Computed values

Compound, Symmetry, Functional, Result, measured
Sb2(SO3)2(SO4), C2/c, HSEsol, calculated minimum direct band gap 5.31 eV; ρ 3.85 g/cm³; energy above the convex hull of competing phases 64 meV/atom, -
Na2Ti3O7, P21/m, HSE06, calculated minimum direct band gap 4.84 eV, "optical gap 3.7 eV (pristine, undoped, UV-vis diffuse reflectance)"
Rb2TeS4, C2/m, HSE06, calculated minimum direct band gap 2.46 eV; calculated band gap including spin-orbit coupling 2.31 eV, -
NaSrAs3O9, "P-1, triclinic", HSE06, calculated minimum direct band gap 5.23 eV, -
Ag2In2Te3S, "C2, monoclinic", HSE06, calculated minimum direct band gap 1.03 eV; calculated band gap including spin-orbit coupling 0.87 eV, -
Ca4AsCl5, "Cmmm, orthorhombic", HSE06, calculated minimum direct band gap 2.84 eV, -
orthorhombic YFeO3, Pnma, HSE06, calculated minimum direct band gap 3.63 eV; calculated band gap including spin-orbit coupling 3.63 eV, "band gap 2.6 eV (n-type electrode), band gap 2.6 eV"
NaSrAsS4, "Ama2, orthorhombic", HSE06, calculated minimum direct band gap 2.75 eV, -
PbTiO4, "I4_1md, tetragonal", r²SCANh, calculated minimum direct band gap 2.45 eV; ρ 7.37 g/cm³; energy above the convex hull of competing phases 75 meV/atom, -
K6MgH8, "Fm-3m, cubic", HSE06, calculated minimum direct band gap 3.70 eV, -
LiPH2Se2, "C2/m, monoclinic", HSE06, calculated minimum direct band gap 2.62 eV, -
Al3BC3, "P6_3/mmc, hexagonal", HSE06, calculated minimum direct band gap 3.23 eV, -